When trigonal TiWP₂ [P3̄m1] is calculated with HSE, the lowest q = 0 optical phonon frequency ν_opt (minus sign if imaginary) is 209.0 cm^-1. When orthorhombic V₅Fe [Cmmm] is calculated with HSE, the lowest q = 0 optical phonon frequency ν_opt (minus sign if imaginary) is 217.9 cm^-1. When Rb4H2ClBr [P2/m] (at 6 GPa) is calculated with HSE06+BSE, the binding energy of the first direct exciton is 0.733 eV, the energy of the first bright exciton is 4.200 eV and the n(589 nm) with excitonic effects is 1.864. We ran HSE on CuCdScS3 [Cm] and found that its theoretical Eg (direct) is 2.535 eV.